Calculated properties

formula & space group & case & method & remark & result \\
\hline
reduced-density amorphous InGaZnO4 (ρ = 5.24 g cm⁻³) & - & O atom (bonded to 2 Ga and 1 Zn at 1.81 to 1.95 Å), quenched sample no. 8, free of defects & HSE06 on r2SCAN geometries & such values missed their lab check; a learned potential made the glass & ¹⁷O quadrupole coupling constant (C_Q) 4.17 MHz \\
(111) surface of iridium carrying 1.0 F per nm² on the terrace & - & etch step *Ir + *F → IrF(g) (the Ir is an adatom, and takes F from the terrace), cell area 1.02 nm² & r2SCAN+rVV10 & the saddle may be that of another motion & net Bader charge on the reacting F atom at the saddle point -0.63 e \\
the reaction MoO2Br* → MoO2* + Br* on Mo(321) & - & - & RPBE//rev-vdW-DF2 & this method puts whole depositions too far uphill & energy of reaction with all species adsorbed separately -1.03 eV \\
SiH3 adsorbed on Si-terminated C54 TiSi2(111) with 17.6 × 10¹⁴ atoms/cm² of predeposited Si & - & A = 1.36 nm² & optB88-vdW//rev-vdW-DF2 & the same calculation in rev-vdW-DF2 missed its lab check on clean surfaces; the surface itself rearranges; the layer rearranges into a lower form than its reference; the layer has a lower arrangement that the search missed; the search may have missed a lower arrangement of the layer & energy of formation from SiH4(g) and H2(g) -1.18 eV; ΔΔE_ads vs. clean surface (positive = weaker binding) -0.84 eV \\
benzene adsorbed on a free monolayer of MoS2 & - & coverage 0.72 per nm², intact & RPBE-D3//r2SCAN+rVV10 & not checked against measurements & adsorption energy E_ads (negative = exothermic) -0.54 eV \\
interstitial O in amorphous In-Zn oxide (In:Zn = 1:2) & - & at a site where it rests at charge 0 as a peroxide ion, with O bonded to Zn at 2.00 Å, Zn at 2.07 Å, In at 2.24 Å, and O bonded to In at 2.19 Å, In at 2.51 Å & hybrid DFT (HSE06) & a learned potential made the glass; not checked against measurements, and a related check on crystals missed; the RPA puts such levels lower in energy; one site in one model & (0/2-) level's depth below the conduction band minimum 0.75 eV \\
one Ar atom on free-standing monolayer 1H-MoS2 with one Mo vacancy & - & transition-state structure for through-plane transport & HSE06-D3(BJ) on r2SCAN+rVV10 geometries & - & calculated band gap at Γ for a periodic sheet of 80 atoms 1.08 eV \\
clean α-Al2O3(0001) & - & C atom (in C2H5; bonded to 3 H and C; one of 2 alike) of reacted AlEt3 (split into C2H5Al (on O) and 2 × C2H5 (on Al)), adsorbate coverage of 0.73 per nm² & HSE06 ΔSCF on r2SCAN+rVV10 geometries & not checked against measurements; other products may be lower & C 1s BE shift from gas-phase Et3Al (reference atom: C bonded to 3 H and C) -1.65 eV \\
pristine AlN (10-10) facet & - & Br atom (bonded to H, and to Al of the surface) of intact adsorbed HBr, adsorbate coverage of 1.08 per nm² & PBEsol ΔSCF on r2SCAN+rVV10 geometries & its lab check passed, but had no case like this; at best metastable, as a reacted form is lower & Br 3d5/2 XPS binding energy referred to the vacuum level of the surface before adsorption and calibrated to a single measured peak 76.69 eV \\
GaAs (gallium arsenide) & - & W at an interstitial site (W_i), charge state 0 & DFT (r2SCAN) & - & average partial charge from Bader analysis of 4 gallium atoms 2.6 Å away from the defect center 0.60 e; average partial charge from Bader analysis of 6 arsenic atoms 2.9 Å away from the defect center -0.72 e; average partial charge from Bader analysis of 5 gallium atoms 4.7 Å away from the defect center 0.67 e; average partial charge from Bader analysis of 4 arsenic atoms 5.0 Å away from the defect center -0.63 e \\
amorphous Si4O5N2 & - & reaction Si-N + HF → Si-F + H-N of one molecule with one Si-N bond, at one 1.73 Å bond picked as typical, with the attacked Si bonded to 2 O and 2 N, and the leaving N to 3 Si at angles of 131° and 131° to the bond & r2SCAN+rVV10 & a learned potential made the glass; the highest of 2 saddles; rough, as the saddle's unstable mode wasn't resolved; the attacked bond doesn't fully break; a higher saddle may lie on the way & zero-point correction to E_TS, with the free gas and the empty glass as reference 0.08 eV \\
LuNi2Si2 & I4/mmm & - & LAK & not checked against measurements & total Fermi surface area, summed over both spins 31.2 Å⁻²; Fermi velocity averaged over the Fermi surface 5.23 ×10⁵ m/s; electronic density of states at the Fermi energy, N(E_F) 0.648 states/(eV atom) \\
freestanding anatase (I41/amd) TiO2 (101) slab with 4 cation layers & - & (2×1) surface cell of 39 Å², 4 HF adsorbed per side & r2SCAN+rVV10 & not checked against measurements; some molecules are loosely bound and turn easily; sensitive to the arrangement of H & mean bond length of F bound to 1 cation (at the face with the higher vacuum level) 1.80 Å; mean Bader charge of F bound to 1 cation (at the face with the higher vacuum level) -0.64 e; mean bond distance from F to its 2 nearest-neighbor cations at the surface where the vacuum level is higher 1.99 angstrom; average Bader charge of 2-fold cation-coordinated fluorine at the higher-vacuum-level surface -0.71 e; mean Bader charge of FH bound to no cations (at the face with the higher vacuum level) -0.05 e; mean bond distance from O to its 3 nearest-neighbor cations at the surface where the vacuum level is higher 1.95 angstrom \\
interstitial H in a non-crystalline In-Ga-Zn mixed oxide (In:Ga:Zn = 1:3:6 by moles of metal) & - & Δμ = 0 relative to ½H2, E_F = CBM, sample 4 with 154 atoms & hybrid DFT (HSE06) & a learned potential made the glass; not checked against measurements; includes a lasting rearrangement of the glass & energy of formation at the most favourable site as a hydroxyl group with two neighbouring trapped electrons (charge -1) -1.05 eV \\
cubic BAs & - & Ge incorporated on the As sublattice (Ge_As), q = -1, without phonon-carrier scattering & PBEsol (partly with r2SCAN force constants) + T-matrix and Boltzmann transport & the same calculation in r2SCAN missed its lab check on dopants that give free carriers; the change in the bonds probably reaches beyond the atoms calculated & defect concentration n_d that lowers κ_L by 10% at room temperature 1.5e+19 cm⁻³; defect concentration n_d that lowers κ_L by 50% at room temperature 1.8e+20 cm⁻³ \\
Mo(C6H6)2 at the β-Si3N4(0001) surface with F and NH densities of 6.0 and 6.0 per nm² & - & intact molecule, surface coverage 0.67 nm^-2 & HSE06-D3//r2SCAN+rVV10 & not checked against measurements & adsorption energy E_ads (negative = exothermic) -0.60 eV \\
the gas-phase dissociative ionization e⁻ + GeCl4(py) → GeCl4 + pyridine⁺ + 2 e⁻ & - & py: pyridine & B2GP-PLYP-D3(BJ)//ωB97X-D3(BJ) & not checked against measurements & E_th (thermochemical, 0 K) 9.34 eV \\
the gas-phase dissociative ionization e⁻ + BCl3(OH2) → BCl3 + H2O⁺ + 2 e⁻ & - & - & PBE0-D3(BJ)//ωB97X-D3(BJ) & not checked against measurements & E_th (thermochemical, 0 K) 12.63 eV \\
TMS-functionalized α-cristobalite SiO2(101) with 2.4 O-TMS and 2.4 OH per nm² & - & surface C atom (bonded to 3 H, and to O of the adsorbate; 1.3 Å below the adsorbate-free surface's top heavy atom) beside reacted RuO4 (turned into CH3O4Ru (with CH3 from the slab, on Si)), adsorbate coverage of 0.61 per nm² & HSE06 ΔSCF on r2SCAN+rVV10 geometries & its lab check passed, but had no case like this; one of several forms of this termination; other products may be lower & C 1s XPS binding energy referred to the vacuum level of the surface before adsorption and calibrated to a single measured peak 291.23 eV \\
H_i in amorphous In2O3 & - & charge state -1, H bonded to two In atoms (1.82 and 1.86 Å), closest O 2.43 Å away from H & DFT (r2SCAN) & a learned potential made the glass; this method's wavenumbers just missed their lab check & highest-frequency H vibrational mode (harmonic) 1826 1/cm; Bader charge of the hydrogen atom -0.43 e \\
gaseous HfBr3 & - & name: hafnium tribromide & ωB97M-V//ωB97X-D3(BJ) & - & contribution of hafnium 5d atomic orbitals to the molecular orbital that loses an electron on vertical ionization 65 %; contribution of hafnium 6s atomic orbitals to the molecular orbital that loses an electron on vertical ionization 27 %; residual weight of the vertically ionized orbital after projecting out the occupied free-atom shells 8 %; RMS radius of the vertically ionized orbital 1.5 angstrom \\
HfZrO4 & Pc & Cu on Hf's site, polar orthorhombic phase, Hf and Zr in alternate (001) planes, charge 0, spin 3/2, about C1 symmetry, nucleus: O with 1 Cu at 1.96 Å and 2 Zr at 2.03 to 2.15 Å, 1.96 Å from the atom with the most spin & r2SCAN on HSE06 geometries & a lower, rearranged state exists; in a test radical the isotropic part was over 25% off the all-electron value & ¹⁷O isotropic hyperfine coupling constant -21.0 MHz; oxygen-17 anisotropic hyperfine constant b, defined by A∥ = a + 2b -11.3 MHz \\
wurtzite GaN with 4.17% Er on the cation sublattice & - & zero external stress, single Ga46Er2N48 SQS cell, concerted ferroelectric switching via layered hexagonal geometry & DFT (LDA) & the same calculation in r2SCAN+rVV10 missed its lab check; real films switch at far lower fields & intrinsic coercive field from the maximum slope of the switching path, forward 39.0 MV/cm; intrinsic E_c from the steepest slope of the path (backward) 39.1 MV/cm \\
aqueous-phase, H2PO4⁻-mediated Si–N hydrolysis of the SiN_x cluster model Si(NH2)2F-NHSiH3 & - & microsolvated by 3 extra waters, 1 mol/L etchant, associative route & LC-ωPBE-D3(BJ)/SMD//B3LYP-D4 & this method missed its lab check & Gibbs energy of the eighth transition state relative to the separated reactants (Si-N breaks, 25 °C) -29.9 kJ/mol; G(product complex) − G(separated reactants) at 25 °C -71.4 kJ mol⁻¹ \\
Al-substituted rutile TiO2 with interstitial hydrogen (8-f.u. supercell, 1 Al_Ti, 1 H_i) & - & most stable ordering identified (P1), optimized at zero stress, undistorted rutile axes labeled so that a ≤ b & r2SCAN+rVV10 & this method missed its lab check; undoped rutile TiO2 comes out much too soft & frequency of the a-polarised soft phonon 128 1/cm; wavenumber of the soft transverse optical phonon polarised along b 102 1/cm; frequency of the c-polarised soft phonon 109 1/cm; fractional soft-mode contribution to ε_ion along a 0.16; relative contribution of the soft mode to the lattice dielectric constant along b 0.22; relative contribution of the soft mode to the lattice dielectric constant along c 0.25 \\
amorphous ternary oxide containing indium and zinc in a mole ratio of 1 to 3 & - & O atom (bonded to 1 In and 3 Zn; 3.09 Å from the defect) at interstitial H (charge -1; as H on metal; nearest metals Zn at 1.6 Å, Zn at 1.9 Å, In at 2.9 Å, Zn at 3.0 Å and Zn at 3.0 Å) & DFT (r2SCAN) & not checked against measurements; a learned potential made the glass; usually not the lowest form at this charge; without the cell's charged background, about 0.2 eV higher per unit of positive charge; with the core hole its sign may differ & initial-state O 1s core-level shift (CLS) from the mean O binding energy in the defect-free film 0.01 eV; initial-state O 1s core-level binding energy shift relative to the same atom in the defect-free structure -0.01 eV \\
the gas-phase dissociation Zr(NMe2)3 → Zr(NMe2)2 + NMe2 & - & - & r2SCAN-D4//ωB97X-D3(BJ) & not checked against measurements; a ground state's spin is unsure & bond dissociation energy at 0 K 3.71 eV \\
AuGa2 intermetallic & Fm-3m & monocrystalline, zero surface specularity, mean over crystallographic orientations & r2SCAN + SOC + a Boltzmann size-effect model & not checked against measurements; its bulk resistivity comes from a calculation that missed its lab check & resistivity of a 5 nm wide square wire at 295 K 33.4 μΩ·cm; resistivity of a 10 nm wide square wire at 295 K 22.1 μΩ·cm; resistivity of a 20 nm wide square wire at 295 K 16.4 μΩ·cm; resistivity of a 50 nm wide square wire at 295 K 13.0 μΩ·cm \\
decomposition of adsorbed SiH2OCH(CH2N(CH3)2)(CH3) to adsorbed SiHOCH(CH2N(CH3)2)(CH3) and adsorbed H over the Ni/Si-terminated (111) surface of NiSi & - & - & rev-vdW-DF2 & this method missed its lab check; the barrier may be too low, as DFT didn't follow the whole path & activation energy (E_a) relative to the adsorbed reactant state 0.30 eV \\
single Ga adatom on a free-standing pristine hexagonal SiO2 bilayer & - & adsorption site, 84-atom periodic sheet & HSE06+rVV10 on r2SCAN+rVV10 geometries & - & highest occupied molecular orbital (HOMO) energy with respect to the vacuum on the atom's side of the sheet -3.42 eV; energy of the lowest unoccupied state referenced to the atom-side vacuum level -2.34 eV \\
gaseous Rh(OMe)⁻ & - & doublet, anion of: methoxorhodium & ωB97X-D3(BJ) & a ground state's spin is unsure & Hirshfeld atomic charge of Rh -0.45 e; net Hirshfeld charge on the methoxide ligand -0.55 e; net Hirshfeld spin population at the Rh site 0.96; Hirshfeld spin on the OMe ligand 0.04 \\
a 4-atom Sb cluster on bare TiN(111), ending in Ti & - & lowest form found, unreacted with the surface & r2SCAN+rVV10 & this method missed its lab check; the program warned about an electronic state; the slab's magnetism may be an artefact & −E_form per atom of the adsorbed cluster, relative to isolated adatoms (positive = stable) 0.02 eV; detachment energy of one atom to an isolated adatom 0.03 eV; E_b/n relative to isolated gas-phase atoms (positive = bound) 4.85 eV; dissociation energy into adsorbed 2-atom and 2-atom clusters 0.07 eV \\